- Sc4PTe3 (space group Cmmm): r²SCAN PDOS(EF) of scandium 3d orbitals per eV per atom of Sc 0.86, PDOS(EF) of phosphorus 3p orbitals per eV per atom of P 0.028, PDOS(EF) of tellurium 5s orbitals per eV per atom of Te 0.003, PDOS(EF) of tellurium 5p orbitals per eV per atom of Te 0.061
- Rb3Li2AgF9 (space group P-3m1): r²SCAN PDOS(EF) of silver 4d orbitals per eV per atom of Ag 2.13, PDOS(EF) of fluorine 2p orbitals per eV per atom of F 0.46
- Sc4IrBi (space group P21/m): r²SCAN PDOS(EF) of scandium 3d orbitals per eV per atom of Sc 0.86, PDOS(EF) of iridium 5d orbitals per eV per atom of Ir 0.22, PDOS(EF) of bismuth 6s orbitals per eV per atom of Bi 0.020, PDOS(EF) of bismuth 6p orbitals per eV per atom of Bi 0.11
- CsPdHg3 (space group Pm-3m): r²SCAN PDOS(EF) of palladium 4d orbitals per eV per atom of Pd 0.12, PDOS(EF) of mercury 5d orbitals per eV per atom of Hg 0.007
- Ca5Pt3 (space group P6_3/mcm): r²SCAN PDOS(EF) of calcium 3d orbitals per eV per atom of Ca 0.20, PDOS(EF) of platinum 5d orbitals per eV per atom of Pt 0.062
- Sc2MgMo (space group Pmmm): r²SCAN PDOS(EF) of scandium 3d orbitals per eV per atom of Sc 0.89, PDOS(EF) of molybdenum 4d orbitals per eV per atom of Mo 1.27
- Ni3O2(BO3) (space group P2/m): r²SCAN+U PDOS(EF) of nickel 3d orbitals per eV per atom of Ni 0.23, PDOS(EF) of boron 2p orbitals per eV per atom of B 0.006, PDOS(EF) of oxygen 2p orbitals per eV per atom of O 0.32
- HfVGaN (space group P-3m1): r²SCAN PDOS(EF) of hafnium 5d orbitals per eV per atom of Hf 0.32, PDOS(EF) of vanadium 3d orbitals per eV per atom of V 0.75, PDOS(EF) of gallium 4s orbitals per eV per atom of Ga 0.011, PDOS(EF) of gallium 4p orbitals per eV per atom of Ga 0.12, PDOS(EF) of nitrogen 2p orbitals per eV per atom of N 0.072